Compound; Case; Functional; Remark; Initial-state chemical shift of the O 1s binding energy from its mean in the defect-free film [eV]; Initial-state contribution to the O 1s binding energy shift, referenced to the same atom with no defect present [eV]
amorphous In-Ga oxide (In:Ga = 1:2); "O atom (bonded to 2 In and 2 Ga; 3.38 Å from the defect) at interstitial H (charge -1; as H on metal; nearest metals Ga at 1.6 Å, In at 2.1 Å, Ga at 2.8 Å, Ga at 2.8 Å and Ga at 2.8 Å)"; r²SCAN; "not checked against measurements; a learned potential made the glass; usually not the lowest form at this charge; without the cell's charged background, about 0.2 eV higher per unit of positive charge; with the core hole its sign may differ"; -0.26; -0.22
amorphous 1:1:2 indium-gallium-zinc oxide; "O atom (bonded to 2 In and 2 Zn; 2.58 Å from the defect) at an O vacancy with one H 2.1 Å away (charge -1; as H on metal; the missing O was bonded to 2 Ga and 1 Zn; the metals nearest to the vacant site are Ga at 1.4 Å, Ga at 1.4 Å, Zn at 2.1 Å, In at 3.1 Å and Zn at 3.1 Å)"; r²SCAN; "not checked against measurements; a learned potential made the glass; metals trap two of the electrons, and in HSE06 such forms are almost never as stable as charge +1; without the cell's charged background, about 0.2 eV higher per unit of positive charge; with the core hole its sign may differ"; 0.11; 0.29